{"formula": "LuCoO3 perovskite", "sg": "Pnma", "xc": "r²SCAN+U", "enthalpy of formation [eV/atom]": -2.57}
{"formula": "Y5RhTe4", "sg": "I4/mmm", "xc": "r²SCAN+rVV10", "average Y Bader charge [e]": 1.64, "average Rh Bader charge [e]": -2.23, "average Te Bader charge [e]": -1.49}
{"formula": "FeIrZn", "sg": "Cmcm", "xc": "r²SCAN", "3d orbital population per Fe atom (occupied states)": 6.6, "Fe 3d-band center vs. EF (occupied states) [eV]": -3.52, "5d orbital population per Ir atom (occupied states)": 8.3, "Ir 5d-band center vs. EF (occupied states) [eV]": -3.20, "3d orbital population per Zn atom (occupied states)": 10, "Zn 3d-band center vs. EF (occupied states) [eV]": -7.58}
{"formula": "TlCaP3O9", "sg": "P-6c2", "xc": "r²SCAN", "thallium electric field gradient (Vzz) [×10²¹ V/m²]": 4.93, "asymmetry parameter of the electric field gradient at Tl": 0.00, "calcium electric field gradient (Vzz) [×10²¹ V/m²]": -0.73, "asymmetry parameter of the electric field gradient at Ca": 0.00, "modulus of the calcium nuclear quadrupole coupling e²Qq/h [MHz]": 0.720, "highest Ca NQR frequency [MHz]": 0.154}
{"formula": "TiPd4Sn", "sg": "C2/m", "xc": "r²SCAN", "CIE 1976 lightness": 79, "CIELAB a*": 2, "b* value": -5, "C*": 5}
{"formula": "CdZnTeSe", "sg": "R3m", "xc": "r²SCAN + spin-orbit coupling", "VB split-off energy [eV]": 0.67, "spin splitting of the valence band [meV]": 0.00, "conduction-band spin splitting [meV]": 0.00, "linear spin-splitting coefficient of the conduction band [eV Å]": 0.06}
{"formula": "Y2Al", "sg": "Cmcm", "xc": "r²SCAN", "4d orbital population per Y atom (occupied states)": 2.1, "Y 4d-band center vs. EF (occupied states) [eV]": -1.36, "3p orbital population per Al atom (occupied states)": 2.3, "Al 3p-band center vs. EF (occupied states) [eV]": -1.92}
{"formula": "Heusler Rh2CuSn", "sg": "Fm-3m", "xc": "r²SCAN", "elastic tensor component C11 [GPa]": 253, "elastic tensor component C12 [GPa]": 174, "elastic tensor component C44 [GPa]": 108}
{"formula": "Sr2AuAs2", "sg": "C2/m", "xc": "r²SCAN+rVV10", "abs. cross section per particle volume (small sphere in water, 400–700 nm) [μm²/μm³]": 11, "abs. cross section per particle volume (small sphere in water, 700–1350 nm) [μm²/μm³]": 2.5}
{"formula": "BaY2F8 (BYF)", "sg": "P4/mmm", "xc": "r²SCAN + spin-orbit coupling", "bandgap (r2SCAN, SOC included) [eV]": 7.05}
{"formula": "ScHfFe2", "sg": "Fm-3m", "xc": "r²SCAN", "scandium 3d density of states at the Fermi energy per eV per scandium atom": 0.41, "hafnium 5d density of states at the Fermi energy per eV per hafnium atom": 0.44, "iron 3d density of states at the Fermi energy per eV per iron atom": 1.66}
{"formula": "Mg2Hf3Zr2", "sg": "Cmmm", "xc": "r²SCAN", "5d orbital population per Hf atom (occupied states)": 3.0, "Hf 5d-band center vs. EF (occupied states) [eV]": -1.58, "4d orbital population per Zr atom (occupied states)": 3.3, "Zr 4d-band center vs. EF (occupied states) [eV]": -1.38}
{"formula": "La3Rh2PtSn3", "sg": "P-62m", "xc": "r²SCAN", "elastic tensor component C11 [GPa]": 145, "elastic tensor component C12 [GPa]": 71.9, "elastic tensor component C13 [GPa]": 78.6, "elastic tensor component C33 [GPa]": 165, "elastic tensor component C44 [GPa]": 46.8}
{"formula": "Ag2Zn", "sg": "I4/mmm", "xc": "r²SCAN", "silver electric field gradient (Vzz) [×10²¹ V/m²]": 1.68, "asymmetry parameter of the electric field gradient at Ag": 0.00, "zinc electric field gradient (Vzz) [×10²¹ V/m²]": -1.11, "asymmetry parameter of the electric field gradient at Zn": 0.00, "modulus of the zinc nuclear quadrupole coupling e²Qq/h [MHz]": 3.26, "highest Zn NQR frequency [MHz]": 0.979}
{"formula": "Hg2Ta2F11", "sg": "C2/c", "xc": "r²SCAN", "average Bader volume of Hg [Å³]": 28.9, "average Bader volume of Ta [Å³]": 8.8, "average Bader volume of F [Å³]": 15.7}
{"formula": "Ba2GdInS5", "sg": "Cmc21", "xc": "r²SCAN+rVV10", "average Ba Bader charge [e]": 1.49, "average Gd Bader charge [e]": 1.91, "average In Bader charge [e]": 1.30, "average S Bader charge [e]": -1.24}